NaSCN (Pnma)
functional: derived from HSE06, and from the study of self-trapping (r²SCAN, with the carrier's self-interaction removed), with any spin-orbit correction
calculated Eg (incl. any SOC shift) − STH level depth: 3.66 eV

beta-Si3N4
functional: derived from HSE06, and from the study of self-trapping (r²SCAN, with the carrier's self-interaction removed), with any spin-orbit correction
calculated Eg (incl. any SOC shift) − STH level depth: 4.92 eV